Crystal  Space group  System  Theory  Result
Ca5Y2S8  Immm  -  r²SCAN  mean atomic volume 24.2 Å^3/atom
tetragonal TiV₂Ru₅Ge₂  I4/mmm  -  r²SCAN  total magnetic moment per atom 0.00 Bohr magnetons per atom
cubic Ni₂₁Sn₂B₆  Fm3̄m  -  r²SCAN  maximum atomic magnetic moment μ_max 0.64 μB; μ_0M_s 0.06 T; Fermi-level spin polarization magnitude 15 %; energy of the lowest non-ferromagnetic order relative to the ferromagnetic state 27 meV per magnetic atom
Li2MgIr  F-43m  (111) surface, another cut  r²SCAN  surface energy σ 1.04 J/m2